formula	case	functional	remark	E_onset (O K-edge, σ = 0.25 Mb) [eV]	O K-edge absorption centroid position in the 528–548 eV window [eV]	O K-edge XANES peak energy (peak 1 of 2) [eV]	energy of the 2nd of 2 peaks in the O K-edge XANES [eV]
am-Ga2O3	O atom (of a hydroxyl; neighbours Ga at 1.90 Å (which has 5 O), Ga at 2.10 Å (6 O); H at 0.973 Å; 0.97 Å from the defect) at interstitial H (charge +1; as a hydroxyl; nearest metals Ga at 2.3 Å, Ga at 2.6 Å, Ga at 2.7 Å, Ga at 2.7 Å and Ga at 2.9 Å), broadening of 1 eV, energy axis shifted so the ZnO peak matches experiment	r2SCAN with a full core hole	such values missed their lab check; a learned potential made the glass	534.16	539.36	536.0	540.9